Simulation summary

crystal	space group	case	method	remark	result
Sr2IrGe	Amm2	neutral Sr vacancy (next to 4 Ge and 3 Ir), 32-atom cell	r2SCAN	-	density of states within about 0.4 eV of the Fermi energy 0.520 states/eV per atom
orthorhombic ordered Cd0.5Zn0.5Se0.5Te0.5	I2_12_12_1	Sb incorporated on the Se sublattice (site 2 of 2), 1 in every 8 substituted	LDA	doubtful	energy of substitution 1.75 eV
orthorhombic ordered Hg0.25Zn0.75S0.25Te0.75	Amm2	(010) facet, 12.7 Å thick	PBEsol	-	theoretical minimum direct band gap 0.271 eV
monoclinic As1 P3	Cm	nanosheet, 1-layer	LDA	doubtful	electron affinity χ 4.58 eV
tetragonal Hf5 Pd3	P4/mmm	(110) facet, 9.1 Å thick	r2SCAN	-	theoretical E_g 0.00 eV
rhombohedral S8 Ta1 Zr3	R-3m	neutral S interstitial, pure-element reservoirs, 24-atom supercell	r2SCAN+D3(BJ)	-	defect formation enthalpy ΔH_f 1.08 eV
trigonal Bi1 Ca1 I6 K1	P312	(11-20) facet, 7.9 Å thick	HSE06	-	electron affinity χ 3.83 eV
tetragonal Ni9 Ti2 Zn1	P4/mmm	-	TASK	-	density of states within about 0.4 eV of the Fermi energy 0.651 states/eV per atom; degree of spin polarisation around E_F -37.11 %; maximum site-projected spin moment 0.497 μB
trigonal O6 Sn2 Zr1	P-31m	neutral Sn vacancy, pure-element reservoirs, 27-atom supercell	r2SCAN+D3(BJ)	-	defect formation enthalpy ΔH_f 12.01 eV
rhombohedral N4 Sc3 Zr2	R-3m	(10-11) facet, 8.3 Å thick	r2SCAN+SOC	doubtful: it includes the strain energy of another functional's geometry	E_surf 2.70 J m-2
tetragonal Mg1 N1 Ni1	P4/mmm	(110) facet, 11.0 Å thick	r2SCAN	doubtful	maximum site-projected spin moment 0.778 μB
tetragonal Al2 Ga1 Mn1	I4/mmm	(100) facet, 7.5 Å thick	r2SCAN	-	density of states within about 0.2 eV of the Fermi energy 0.509 states/eV per atom; degree of spin polarisation around E_F -22.39 %; maximum site-projected spin moment 3.807 μB